DFT results

[PBE+D3] ordered CdS0.4Se0.6 (C2/m, #12), [100]–[010] shear strain: +6.75% (remark: doubtful): density of states within about 0.2 eV of the Fermi level = 0.102 states/eV per atom